Simulation summary

- ramsdellite-type titanium dioxide, under uniaxial strain of +3% in the [010] direction: r²SCAN conduction-band effective mass 2.76 m₀ [experimental value: unstrained TiO2 (anatase, I41/amd): electron mass 1 m_e (smallest effective mass, slightly oxygen-deficient)]